Computed values

According to LAK on r2SCAN geometries, an O atom (bonded to 2 In and 1 Ga; 2.93 Å from the defect) at an O vacancy (charge 0; the missing O was bonded to 1 In and 2 Ga; nearest metals In at 1.3 Å, Ga at 1.6 Å, In at 3.5 Å, Ga at 3.5 Å and Ga at 3.5 Å) in indium gallium oxide (amorphous, 1 In per 1 Ga) (remark: such values missed their lab check; a learned potential made the glass; includes a lasting rearrangement of the glass) has a ¹⁷O quadrupolar coupling constant C_Q of 4.69 MHz.
According to DD-PBE0 on HSE06 geometries, P on C's site next to vanadium (V, which isn't a vacancy) on Si's site in 4H-SiC (space group P63mc) (4H polytype, charge 0, spin 1, on the quasi-cubic site of C and the quasi-cubic site of Si, about C3v symmetry, nucleus: C with 4 Si at 1.87 to 1.89 Å, 4.03 Å from the atom with the most spin, mean of 6 alike) has a ¹³C isotropic hyperfine parameter a_iso of 3.69 MHz, an axial component b of the carbon-13 hyperfine tensor (A∥ = a + 2b) of 0.50 MHz and a net spin within the atom's Voronoi cell of 0.007 electrons.
According to LAK on r2SCAN geometries, an O atom (bonded to 3 In; 3.19 Å from the defect) at interstitial H (charge -1; as H on metal; nearest metals In at 1.7 Å, In at 3.1 Å, In at 3.1 Å, In at 3.2 Å and In at 3.5 Å) in amorphous In2O3 (remark: such values missed their lab check; a learned potential made the glass; usually not the lowest form at this charge; includes a lasting rearrangement of the glass) has a ¹⁷O quadrupolar coupling constant C_Q of 3.62 MHz.
At the PBEsol on r2SCAN geometries level, a recoiling O atom in InGaZnO4 (layered, Ga/Zn-ordered structure, axes b < a < c, bonded to 1 Ga and 3 In, 182-atom cell at 0 K, kicked about 3° off [-100], 28° from pointing at a bonded neighbour, on a line that passes 1.1 Å from the In atom 2.0 Å ahead, one trajectory after a recoil of 22.6 eV) (remark: not checked against measurements; may depend on the k-points and the cell's size) shows an E_stored (relaxed defect configuration) of 4.49 eV.
At the r2SCAN meta-GGA level, a molybdenum atom occupying a gallium lattice site in cubic ordered Ga0.875Al0.125As (space group F-43m, no. 216) (an ordered alloy, on the 4a site with 4 As neighbours at a mean 2.46 Å) shows a nearest-neighbour Mo–As distance, charge state +1 of 2.48 Å, a displacement of Mo from the lattice site in charge state +1 of 0.06 Å, a nearest-neighbour Mo–As distance, charge state -1 of 2.43 Å and a displacement of Mo from the lattice site in charge state -1 of 0.00 Å.
At the RPBE//rev-vdW-DF2 level, the reaction SiH4* → SiH3* + H* on Si-terminated NiSi2(111) precovered with 7.8 CO per nm² (1.15 nm² cell) (remark: the surface itself rearranges; the layer rearranges into a lower form than its reference; an adsorbed state may be short-lived; the layer has a lower arrangement that the search missed; counts from the reactant's rearranged layer; the top may be too high, as its layer is in a higher form than the reactant's; the layer is metastable; only an estimate, as no saddle converged; the reactant is unbound in this method, so this means little) shows an activation barrier relative to the adsorbed reactant of 0.83 eV.
At the r2SCAN-D4/SMD//B3LYP-D4 level, the HF-assisted oxidation by H2O2 in water of the Ge-Si bond in a GeH2(OH)-SiH3 cluster representing SiGe (3 further explicit waters, etchant at 1 mol/L, its parts already together, multistep oxidation) (remark: this method missed its lab check; ωB97M-V's barriers for Ge and SiGe are far above those from measured etch rates) shows a maximum Gibbs energy rise from the reactants or any minimum to a later transition state at 25 °C of 71.4 kJ mol⁻¹ and a log10 of the pseudo-first-order Eyring rate constant per bond in s⁻¹ at 25 °C and 1 mol/L preassociated etchant of 0.3.
According to HSE06 hybrid DFT, the gallium–vacancy complex (Ga_Ge–V_O) in rutile GeO2 (charge 0, spin 1/2, about Cs symmetry, nucleus: Ga with 5 O at 1.86 to 1.95 Å, part of the defect, 2.95 Å from the atom with the most spin) (remark: this charge is never the stable one; the isotropic part lacks core polarization) has a ⁶⁹Ga isotropic hyperfine coupling of 156 MHz and an anisotropic part (A∥ − a_iso)/2 of the ⁶⁹Ga hyperfine interaction of 9.63 MHz.
According to r2SCAN with HSE06 band edges, an antimony atom occupying a gallium lattice site in cubic ordered Ga0.75Al0.25P (space group P-43m, no. 215) (an ordered alloy) (remark: such peaks were too low in GaN) has an emission peak energy for radiative electron capture in charge state +2 of 1.05 eV.
According to r2SCAN meta-GGA, Mg migration by the interstitial mechanism in Mo2C (space group Pbcn) (axes a < c < b) has a Bader charge on Mg in the most stable configuration of 1.53 e, a μ(Mg) in the lowest-energy state of 0 μB, a relaxation volume in the lowest-energy state of 13.1 Å^3, a minimum Mg-C distance in the ground state of 2.32 Å and a minimum Mg-Mo distance in the ground state of 2.36 Å.
According to LAK on r2SCAN geometries, a Ga atom (bonded to 5 O; to 4 O without the defect; 3.47 Å from the defect) at an O vacancy holding two H (charge +2; as one H on metal and a hydroxyl; the missing O was bonded to 1 Ga and 3 Zn; nearest metals Ga at 1.8 Å, Zn at 1.9 Å, Zn at 2.5 Å, Ga at 3.2 Å and Zn at 3.2 Å) in gallium zinc oxide (amorphous, 1 Ga per 5 Zn) (remark: such values missed their lab check; a learned potential made the glass) has a ⁷¹Ga C_Q of 9.3 MHz.
According to PBEsol on HSE06 geometries, the calcium–silicon complex (Ca_Al–Si_Al) in alpha-Al2O3 (charge +1, spin 1/2, about C1 symmetry) has a total spin-up minus spin-down population of the Al atoms of -0.01 electrons, a total spin-up minus spin-down population of the Ca atoms of 0.02 electrons, a total spin-up minus spin-down population of the O atoms of 0.99 electrons and a total spin-up minus spin-down population of the Si atoms of 0.00 electrons.
According to r2SCAN+rVV10 on rescaled rev-vdW-DF2 geometries, one palladium atom incorporated on the cobalt sublattice of CoAl at 0.2 Å below the Al/Co-terminated (110) face (remark: the same calculation in rev-vdW-DF2 missed its lab check on pure metals; the slab may have a lower magnetic state) has a reaction energy for substituting Pd for Co, consuming solid Pd and forming ferromagnetic solid Co of -1.36 eV and a segregation energy ΔE_seg referenced to a like site 4.1 Å beneath the surface (negative values favour this site) of -1.16 eV.
According to r2SCAN+rVV10 with HSE06 band edges + a hydrogenic model with r2SCAN's band mass, Mg on Al's site in GaAlSb2 (space group P-4m2) (an ordered alloy, in the growth that favours it most, with chemical potentials relative to the elements of -0.82 eV for Mg and -0.48 eV for Al) (remark: not checked against measurements) has a formation energy in the 0 charge state with the Fermi level at the valence band maximum of 0.99 eV.
At the r2SCAN ΔSCF on r2SCAN+rVV10 geometries level, a Cl atom (bonded to P; one of 3 alike) of intact adsorbed PCl3 on Ir(111) with one fcc-bound O atom per four top-layer Ir atoms (2×2 periodicity) (coverage 0.98 per nm²) (remark: not checked against measurements; at best metastable, as a reacted form is lower) shows a Cl 2p3/2 binding energy shift relative to Cl bonded to P in gas-phase PCl3 (work function of the adsorbate-free surface added) of -1.55 eV, a Cl 2p3/2 BE shift, initial-state part (adsorbate-free surface WF added, reference: Cl bonded to P in gas-phase PCl3) of 0.74 eV and an electronic relaxation part of the work-function-corrected chlorine 2p3/2 XPS shift vs. Cl attached to P in PCl3 vapour (Φ of the adsorbate-free surface added) of -2.29 eV.
According to DD-PBE0 on HSE06 geometries, the arsenic–tellurium complex (As_Ga–Te_As) in zinc blende GaAs (charge 0, spin 1/2, about C3v symmetry, nucleus: Ga with 4 As at 2.45 to 2.46 Å, 3.18 Å from the atom with the most spin, mean of 3 alike) has a net spin within the atom's Voronoi cell of 0.012 electrons.
At the HISS level, Fe on Ga's site next to Zn on Ga's site in wurtzite GaN (space group P63mc) (net spin 4 μB at charge 0 and 5 μB at charge -1, in a metastable form at charge 0) (remark: this method missed its lab check) shows an ε(0/-) − E_v of 0.79 eV and an E_c − ε(0/-) of 3.27 eV.
At the r2SCAN+rVV10//rev-vdW-DF2 level, the reaction Al(CH3)3* → Al(CH3)2* + CH3* on Al/Ni-terminated NiAl(110) precovered with 3.0 Me-amd per nm² (1.64 nm² cell, Me-amd: N,N'-dimethylacetamidinate) (remark: this method puts whole depositions too far uphill) shows a reaction energy at infinite separation of the adsorbed species of -0.47 eV.
At the HSE06 hybrid DFT level, polar orthorhombic (Pca21) HfO2 with Na on 6.25% of the cation sites and compensating vacancies on 4.69% of the O sites (stress-free, one quasi-random Hf30Na2O61 cell) (remark: not checked against measurements; the polar phase is strongly distorted) shows an orientationally averaged ε_∞ of 4.24.
At the HSE06 hybrid DFT level, the silicon–silicon complex (Si_N–Si_N) in β-Si3N4 (charge -1, spin 1/2, on the N site with 3 Si at a mean 1.73 Å and the N site with 3 Si at a mean 1.73 Å, about C1 symmetry, nucleus: Si with 4 Si at 2.17 to 2.25 Å, part of the defect, 2.17 Å from the atom with the most spin) (remark: this charge is never the stable one; the isotropic part lacks core polarization) shows a smallest-magnitude principal value of the ²⁹Si hyperfine tensor of -5.99 MHz, an intermediate-magnitude principal value of the ²⁹Si hyperfine tensor of -8.10 MHz and a largest-magnitude principal value of the ²⁹Si hyperfine tensor of -13.1 MHz.
According to RPBE on r2SCAN geometries, dissolved Au in IrSi (space group Pnma) (rich limits set by the pure elements or spontaneous vacancies, ignoring other compounds) (remark: not checked against measurements) has an activation energy for interstitial diffusion at equilibrium under Ir-rich conditions, referenced to the most stable site of 2.96 eV and an activation energy for interstitial diffusion at equilibrium under Si-rich conditions, referenced to the most stable site of 4.28 eV.
At the G0W0@ωB97X-D3(BJ)//ωB97X-D3(BJ) level, gaseous Mo(iPrCp)2H (name: hydridobis(isopropylcyclopentadienyl)molybdenum) (remark: not checked against measurements) shows an E_B of occupied level 1 (numbered from the HOMO, degenerate levels grouped) of 5.8 eV, an E_B of occupied level 2 (numbered from the HOMO, degenerate levels grouped) of 6.2 eV, an E_B of occupied level 3 (numbered from the HOMO, degenerate levels grouped) of 6.6 eV, an E_B of occupied level 4 (numbered from the HOMO, degenerate levels grouped) of 8.4 eV, an E_B of occupied level 5 (numbered from the HOMO, degenerate levels grouped) of 8.6 eV and an E_B of occupied level 6 (numbered from the HOMO, degenerate levels grouped) of 9.3 eV.
According to RPBE, interfacial Sn at coincident Mo(110)/w-AlN(000-1) (N-terminated) (one solute atom per 0.84 nm², matched at 6:5 surface cells, rotated by 19.5°, AlN strained by 1.4% and -0.6%) (remark: not checked against measurements; an idealized interface, with no sites tried inside the AlN) has an E_seg,min (from a bulk Mo substitutional site, negative if bound) of -0.27 eV.
According to RPBE on r2SCAN geometries, Bi substituting for Ru in amorphous Ru70Ta30 (mean over sites) (remark: the same calculation in r2SCAN missed its lab check; a learned potential made the glass; only 1 site gave a value; sites were chosen for an easy hop of the host's atom) has a vacancy-assisted diffusion activation energy measured from the Ru self-diffusion value (difference of migration barriers, less the binding to the vacancy) of -1.07 eV.
At the harmonic transition-state theory on RPBE//rev-vdW-DF2 level, the HCOOH* → HCO* + OH* elementary step on ruthenium (0001) with 1.9 1,3-cyclohexadiene molecules per square nanometre (1.59 nm² cell, chd: 1,3-cyclohexadiene) (remark: any barrier to entering the layer is left out) shows a log10(s_r) at 300 °C, with s_r the reactive sticking coefficient without blocking by the layer of -9.7.
At the HSE06 hybrid DFT level, the beryllium–silicon complex (Be_Ga–Si_Ga) in β-Ga2O3 (in its lowest form at each charge) (remark: the supercell may bias an open shell's anisotropy; not checked against measurements) shows a lowest principal value of the force dipole tensor at defect charge q = +1, Fermi level at the top of the valence band (positive when it dilates the crystal) of -14.7 eV, an intermediate principal value of the elastic dipole tensor (positive = expansive) for charge state +1, Fermi level at the VBM of -13.2 eV and a largest principal value of the elastic dipole tensor in charge state +1 with the Fermi level at the VBM (positive for lattice expansion) of -8.5 eV.
At the RPBE ΔSCF on r2SCAN+rVV10 geometries level, a C atom (bonded to 2 C and O, and to Ru of the surface; one of 2 alike) of intact adsorbed acetylacetone (enol) on bare, unpassivated (110) RuAl (coverage 1.00 per nm²) (remark: not checked against measurements) shows a core-level C 1s binding-energy shift (relative to C bonded to O and 2 C in gaseous Hacac, C-O 1.25 Å, C-C 1.43 to 1.50 Å, after adding the adsorbate-free surface's work function) of -2.20 eV.
According to HSE06 on r2SCAN geometries, an O atom (bonded to 3 Ga; 3.35 Å from the defect) at an O vacancy holding one H (charge +1; as H on metal; the missing O was bonded to 1 In and 2 Ga; nearest metals Ga at 2.1 Å, In at 2.5 Å, Ga at 2.6 Å, Ga at 3.2 Å and Ga at 3.4 Å) in amorphous In-Ga-Zn-O (In:Ga:Zn = 1:4:1) (remark: such values missed their lab check; a learned potential made the glass) has a ¹⁷O quadrupolar coupling constant C_Q of 4.55 MHz.
At the RPBE//rev-vdW-DF2 level, CH2 adsorbed on Al-terminated Ni2Al3(10-11) (remark: the same calculation in rev-vdW-DF2 missed its lab check) shows a formation energy referenced to gas-phase CH4 and H2 of 0.48 eV.
According to r2SCAN meta-GGA, an isolated 1.07 nm thick (10-11) slab of hexagonal VSi2 (space group P6222, no. 180) (23 atomic layers, both faces Si-terminated and cut 0.60 Å above the next Si layer) (remark: magnetic here, unlike the bulk, perhaps spuriously; functionals differ widely on its moments) has a DOS at E_F of 0.531 states/(eV atom).
According to PBEsol ΔSCF on r2SCAN+rVV10 geometries, a surface O atom (bonded to Si, and to Al of the adsorbate; accepting an H bond from N; 0.4 Å below the adsorbate-free surface's top heavy atom) beside intact adsorbed AlCl3 on amorphous Si2N2O (NH2: 1.7 nm⁻², OH: 3.4 nm⁻², NH: 3.4 nm⁻²) (coverage 0.85 per nm²) (remark: its lab check passed, but had no case like this; one small patch, and a learned potential made the glass; the surface is metastable, as it has a lower form; a bond of the surface opens) has a BE(O 1s) relative to E_vac of the surface prior to adsorption (single-line experimental calibration) of 535.85 eV and a ΔBE(O 1s) vs. the substrate peak of -0.49 eV.
According to PBE0-D3(BJ)//ωB97X-D3(BJ), the product complex of the gas-phase ligand exchange Mo(CH2CHCH2)Cp(CO)2 + SiH2I2 → MoCpI(CO)2 + SiH2ICH2CHCH2 (singlet) (remark: not checked against measurements) has a relative enthalpy at 298 K (vs. separated reactants) of -22.1 kJ mol⁻¹.